Calculated properties

We ran DFT-r2SCAN on Sc$_{2}$SbAsO$_{6}$ (space group #6) (remark: doubtful) and found that its hole mass (harmonic mean over directions) is 1.812 m_e.